DFT results

* reaction Ir(MeCp)(chd)(g) + 15/2 H2(g) → Ir(s) + C6H6(g) + 6 CH4(g), chd: 1,3-cyclohexadiene: CCSD(T) with measured sublimation enthalpies reaction enthalpy at 298 K -5.91 eV
* titanium mononitride (TiN) (Fm-3m), unsupported (111) film with a thickness of 3.06 nm, made, 25-atomic-layer slab, Ti termination on both surfaces, 300 K, current ∥ [10-1]: r2SCAN meta-GGA (remark: not checked against measurements; magnetic here, unlike the bulk, perhaps spuriously) ballistic conductance per width (Fermi level shifted by -0.2 eV) 25.9 G₀/nm, ballistic conductance per width (Fermi level shifted by -0.1 eV) 27.3 G₀/nm, ballistic conductance per width (Fermi level shifted by +0.1 eV) 29.5 G₀/nm, ballistic conductance per width (Fermi level shifted by +0.2 eV) 31.0 G₀/nm
* atomically smooth, adsorbate-free NiAl(110) with the CsCl structure, surface area per cell: 93 Å²: PBEsol + Boltzmann transport (remark: the same calculation in r2SCAN missed its lab check on pure metals) diffuseness 1 - p of electron scattering (share of drift momentum lost, 0 if specular) 0.192, added resistivity times thickness per surface of a thick film (averaged over current directions) 2.64 μΩ cm nm, added resistivity times thickness per surface of a thick film (current along [001]) 2.71 μΩ cm nm, added resistivity times thickness per surface of a thick film (current along [1-10]) 2.56 μΩ cm nm, diffuseness 1 - p of electron scattering (share of drift momentum lost, 0 if specular) (before relaxation) 0.175, added resistivity times thickness per surface of a thick film (if it were fully diffuse) 13.77 μΩ cm nm
* HfSiO4 (I41/amd), P on Si's site, charge -2, spin 1/2, about C1 symmetry, nucleus: O with 1 P at 1.80 Å and 2 Hf at 2.03 to 2.08 Å, 1.8 Å from the atom with the most spin: HSE06 hybrid DFT (remark: this charge is never the stable one; the sign means little, as η is near 1) quadrupole coupling eQVzz/h of ¹⁷O -2.97 MHz, field-gradient asymmetry η 0.96
* one Sb atom on free-standing monolayer 1H-MoS2 with Re in place of one Mo: HSE06+rVV10 on r2SCAN+rVV10 geometries (remark: not checked against measurements; a trap on the path costs more to leave) barrier to pass through the sheet from where it lands 4.80 eV
* Al(CH3)2 + SiCl4 abstraction channel of the gas-phase Al(CH3)2Cl + SiCl3 reaction: CCSD(T)//ωB97X-D3(BJ) reaction enthalpy at 298 K 57.0 kJ/mol
* silylated SiO2 (α-cristobalite, (101) face) with 2.4 –OSi(CH₃)₃ and 2.4 residual OH per nm², B atom (bonded to 3 F, and to O of the surface) of intact adsorbed BF3, surface concentration Γ = 0.61 nm⁻²: r2SCAN ΔSCF on r2SCAN+rVV10 geometries (remark: its lab check passed, but had no case like this; one of several forms of this termination) core-level B 1s binding energy (from the vacuum level of the adsorbate-free surface, calibrated to one measured line) 200.01 eV
* gas-phase reaction Pt(MeCp)Me3 → Pt(MeCp)Me2 + Me: CCSD(T)//PBE0-D3(BJ) (remark: not checked against measurements) bond dissociation enthalpy at 298 K 227.1 kJ/mol
* vacancy on an O site in a stack of amorphous HfO2 with Ti3AlC(001) electrodes on both sides, mixed Al/Hf site (1 Al, 2 Hf), 1.8 Å from the electrode's outermost plane at interface 1, 7.2×10¹³ cm⁻²: r2SCAN meta-GGA (remark: one site in one model; the oxide holds a little charge at the Fermi level; only its sign was checked against measurements) shift of the electron barrier (positive if the effective work function rises) -0.01 eV
* hydroxylated m-HfO2(-111) with terminal and bridging OH coverages of 2.3 and 2.3 nm⁻², surface Hf atom (bonded to 6 O, and to O of the adsorbate; 1.8 Å below the adsorbate-free surface's top heavy atom; one of 2 alike) beside reacted tBuCOOH (split into C5H9O2 (on Hf) and H (on O)), surface concentration Γ = 0.76 nm⁻²: r2SCAN ΔSCF on r2SCAN+rVV10 geometries (remark: its lab check passed, but had no case like this; its calibration, in a metal, may not carry over; other products may be lower; less sure for a transition metal in a compound) core-level Hf 4f7/2 binding energy (from the vacuum level of the adsorbate-free surface, calibrated to one measured line) 21.43 eV
* (OH + H)/Si0.5Ge0.5(100) (Si–OH and Ge–H on each dimer, alternate sides of the row), surface Si atom (bonded to O, Si and 2 Ge; 1.6 Å below the surface's top heavy atom; one of 2 alike): PBEsol ΔSCF on r2SCAN+rVV10 geometries (remark: one random arrangement of the alloy) core-level Si 2p3/2 binding energy (from the vacuum level, calibrated to one measured line) 104.56 eV, core-level Si 2p3/2 binding-energy shift (relative to the substrate's own line) 0.79 eV
* gas-phase dissociation InBr3(SMe2)⁺ (in loosely held pieces) → InBr3 + Me2S⁺: ωB97M-V//ωB97X-D3(BJ) (remark: not checked against measurements; DFT may falsely share the charge between the ion's pieces) dissociation energy at 0 K 0.58 eV